DFT (r2SCAN) gives cubic Y12Ni6Pd in Im-3 a D(E_F) of 0.99 per eV per atom.

DFT (r2SCAN) predicts that tetragonal Sc2MnPdC in P4/mmm has a D(E_F) of 0.44 per eV per atom.